Simulation summary

With PET-MAD-S 1.6 (machine-learned potential), we obtain for a neutral Cu vacancy in Al₂CuRh₃ in P4/mmm, tetragonal (24-atom supercell, elemental reference states) a formation enthalpy of 1.48 eV.
With PET-OMat-S (machine-learned potential), we obtain for the neutral Ga self-interstitial in As₄Ga₆NSb in Cm, monoclinic (36-atom supercell, elemental reference states) a formation enthalpy of 0.25 eV.
With PBEsol, we obtain for the neutral Au self-interstitial in AgAu₂SrZn₂ in P3̄m1, trigonal (36-atom supercell, elemental reference states) (remark: doubtful) a formation enthalpy of 0.61 eV.
With SCAN+rVV10, we obtain for the neutral Sn self-interstitial in Au₂CuSn₃ in P312, trigonal (36-atom supercell, elemental reference states) (remark: doubtful: it includes the strain energy of another functional's geometry) a formation enthalpy of 0.94 eV.
Calculations on a neutral Ga-on-Al antisite (site 2 of 2) in ordered IrGa₀.₂Al₀.₈ in P4/mmm, tetragonal (40-atom supercell, elemental reference states) with rMS-RPBEl (remark: doubtful: it includes the strain energy of another functional's geometry) yield a formation enthalpy of 1.19 eV.
With SevenNet-l3i5 (machine-learned potential), we obtain for the neutral O interstitial in ordered Hf₃.₅Zr₀.₅N₃ in Pm, monoclinic (28-atom supercell, elemental reference states) a formation enthalpy of -4.49 eV.
Calculations on a neutral As vacancy in H2MnAsO5 in C2/c (36-atom cell, from the pure elements) with SCAN+rVV10 (remark: not the ground state; doubtful: it includes the strain energy of another functional's geometry) yield a formation enthalpy of 9.36 eV.
Calculations on a neutral Si-on-Ge antisite in GeSi₅ in C2, monoclinic (supercell of 48 atoms, under germanium-rich conditions) with PBEsol yield a formation enthalpy of -0.04 eV.
With r2SCAN+SOC, we obtain for a neutral Pd-on-Ir antisite in Ir₂PdY₃ in Cmmm, orthorhombic (24-atom supercell, elemental reference states) a formation enthalpy of -0.17 eV.
With r2SCAN+rVV10, we obtain for a neutral Rb vacancy (site 3 of 3) in BiF₆Rb₃ in R3, rhombohedral (30-atom supercell, elemental reference states) a formation enthalpy of 4.89 eV.
With LDA, we obtain for a neutral C vacancy in Ti2CGe in R-3m (28-atom cell, from the pure elements) (remark: doubtful: it includes the strain energy of another functional's geometry) a formation enthalpy of 3.03 eV.
Calculations on the neutral O interstitial in AuNaSe₂ in P2₁/c, monoclinic (32-atom supercell, elemental reference states) with SevenNet-l3i5+D3(BJ) (machine-learned potential) yield a formation enthalpy of -0.70 eV.
Calculations on the neutral N interstitial in HfIr₉Sc₂ in P4/mmm, tetragonal (24-atom supercell, elemental reference states) with r2SCAN yield a formation enthalpy of 0.98 eV.
Calculations on a neutral Ni-on-La antisite (7-fold site) in La₄Ni₃Pb₄ in R3, rhombohedral (33-atom supercell, elemental reference states) with r2SCAN yield a formation enthalpy of 1.13 eV.
With HSE06, we obtain for a neutral Si vacancy in HfSiTi in Pnma, orthorhombic (24-atom supercell, elemental reference states) (remark: doubtful: it includes the strain energy of another functional's geometry) a formation enthalpy of 3.97 eV.
Calculations on a neutral S vacancy (site 4 of 4) in Bi₅S₇ in C2/m, monoclinic (supercell of 36 atoms, under bismuth-rich conditions) with r2SCAN+rVV10 (remark: doubtful) yield a formation enthalpy of 0.18 eV.
With r2SCAN, we obtain for a neutral Cu-on-Co antisite in IrCoCu2Al6 in P3m1 (40-atom cell, from the pure elements) a formation enthalpy of 0.33 eV.
With HSE06, we obtain for a neutral Hf-on-Zn antisite (next to 8 Hf) in Hf6MnZn5 in Immm (24-atom cell, from the pure elements) (remark: doubtful: it includes the strain energy of another functional's geometry) a formation enthalpy of 2.50 eV.
With PBEsol, we obtain for a neutral Ar interstitial in Ba3Ga2Si2 in Immm (35-atom cell, from the pure elements) a formation enthalpy of 2.20 eV.
With r2SCAN, we obtain for a neutral Zr vacancy (next to 4 N and 2 O) in N₅O₂Zr₅ in C2/m, monoclinic (36-atom supercell, elemental reference states) a formation enthalpy of 7.12 eV.
Calculations on a neutral As vacancy in AlB4N4As in I-4m2 (50-atom cell, from the pure elements) with PBEsol yield a formation enthalpy of -3.49 eV.
With HSE06, we obtain for a neutral Sn-on-Ti antisite in F₆SnTi in C2/c, monoclinic (48-atom supercell, elemental reference states) (remark: doubtful: it includes the strain energy of another functional's geometry) a formation enthalpy of 5.09 eV.
With PET-OMat-S (machine-learned potential), we obtain for a neutral Fe-on-Al antisite in Al₂CuFeIr₂Ti₂ in P4̄m2, tetragonal (32-atom supercell, elemental reference states) a formation enthalpy of 1.71 eV.
Calculations on a neutral Cs vacancy in CsHgRbSn in Amm2, orthorhombic (32-atom supercell, elemental reference states) with PBEsol yield a formation enthalpy of 1.09 eV.